Simulation summary

formula  system  method  remark  result
amorphous-phase InGaZnO4  Zn atom (bonded to 4 O at 1.97 to 2.00 Å), undefected host, quenched structure no. 2  r2SCAN with semicore states  such values missed their lab check; a learned potential made the glass; the sign means little, as η is near 1  ⁶⁷Zn quadrupolar coupling constant C_Q -9.8 MHz
HfCl4 adsorbed on an amorphous SiO2 surface carrying 4.1 F per nm²  molecularly adsorbed at 0.69 per nm²  RPA@PBEsol//r2SCAN+rVV10  not checked against measurements; one small patch, and a learned potential made the glass; the surface is metastable, as it has a lower form  Ead (negative values indicate attraction to the surface) -0.42 eV
substitutional W at the Si site 4.4 Å below the Co/Si-terminated CoSi(100) surface  -  BEEF-vdW on rescaled rev-vdW-DF2 geometries  the same calculation in rev-vdW-DF2 missed its lab check on pure metals; the clean slab may be magnetic  W-for-Si substitution energy vs. solid tungsten and silicon 2.17 eV
corundum (aluminum oxide)  H(i), net magnetization 0 μB (q = +1), 1 μB (q = 0)  DD-r2SCAN  one charge is never the lowest (negative U); such values missed their lab check  vertical absorption energy for exciting an electron from the defect at charge 0 to the conduction band 7.61 eV; vertical emission energy for radiative capture of a hole by the defect in charge state 0 2.54 eV
step with initial state CO* and final state C* + O* on Ru (10-11)  -  rev-vdW-DF2  not checked against measurements  energy of reaction with all species adsorbed separately -0.78 eV
a-HfO2 with an OH site density of 6.7 sites/nm²  reaction O-H* + HfCp(NMe2)3 → O-Hf(C5H5)(NMe2)2* + HNMe2 (HfCp(NMe2)3 = (cyclopentadienyl)tris(dimethylamido)hafnium) at a full inhibitor layer of trimethoxy(propyl)silane (bound by Si(nPr)(OMe)3 + H* → SiC5H13O2* + CH4O; 2.5 per nm²), 10 Pa gas pressure, 1.19 nm² cell  transition-state theory on rev-vdW-DF2//r2SCAN+rVV10  not checked against measurements; from a constrained structure, not a true saddle; one patch of a glass that a learned potential made; the final products' energy is unknown; with estimated vibrations  log10 of the net rate per site in s⁻¹ at 150 °C, for this reaction in the absence of competing ones -51.6; log10 of the net rate per site in s⁻¹ at 250 °C, for this reaction in the absence of competing ones -43.1; log10 of the net rate per site in s⁻¹ at 350 °C, for this reaction in the absence of competing ones -37.3
Si(100)-(2×1):F with one F on each dimer atom  etch step (*Ge)2(*SiF)SiF + F2(g) → (*Ge)2SiF2 + *SiF2 (F2 breaking the Si-Si dimer bond; Ge in place of two of the site's Si neighbours), 1.18 nm^2 surface supercell  r2SCAN+rVV10  -  ΔE_ZPE for the reaction, from isolated reactants to product 0.09 eV
Mn at the Σ5 CSL twist boundary on the (001) plane of fcc Rh  sitting substitutionally on Rh positions, solute excess counted as 1.38 solute atoms per nm²  PBEsol + Landauer transport  the same calculation in r2SCAN missed its lab check on pure metals' clean boundaries; what a magnetic solute adds depends strongly on the functional; may not be converged  spin-resolved specific resistance (spin up) 0.886 fΩ m²; specific resistance for spin-down electrons 0.938 fΩ m²